CaHf₂O₆Sr [#148] by r²SCAN → formation energy from the elements -3.6 eV atom⁻¹
C₂NTi₈ [#12] by r²SCAN → formation energy from the elements -0.7 eV atom⁻¹
InLiMgO₆Te [#146] by r²SCAN → formation energy from the elements -1.9 eV atom⁻¹
Ge₃MnNb₂Zr₃ [#71] by r²SCAN → formation energy from the elements -0.7 eV atom⁻¹
BaF₅In [#14] by r²SCAN → formation energy from the elements -3.4 eV atom⁻¹
LiBaAgTe2 [I-4m2] by r²SCAN+rVV10 → formation energy from the elements -1.2 eV atom⁻¹
OV₃ [#12], ISPIN = 1 by r²SCAN → formation energy from the elements -1.1 eV atom⁻¹
Ag₂SeSnTe₂ [#36] by r²SCAN+rVV10 → formation energy from the elements -0.2 eV atom⁻¹
Ba₂P₃Ta [#62] by r²SCAN → formation energy from the elements -1.1 eV atom⁻¹
BeN₂Si [#33] by r²SCAN → formation energy from the elements -1.4 eV atom⁻¹
AlFe₂Ni₃ [#123] by r²SCAN → formation energy from the elements -0.2 eV atom⁻¹
LaRuH5 [Immm] by r²SCAN → formation energy from the elements -0.5 eV atom⁻¹
CaMn₂O₄ [#70] by r²SCANh → formation energy from the elements -2.5 eV atom⁻¹
As₈Hf₄O₂₇ [#1] by r²SCAN → formation energy from the elements -2.0 eV atom⁻¹
GeSc₂Se [#166] by HSE06 → formation energy from the elements -1.4 eV atom⁻¹
Ir₃Ru₃V₂ [#187] by r²SCAN → formation energy from the elements -0.4 eV atom⁻¹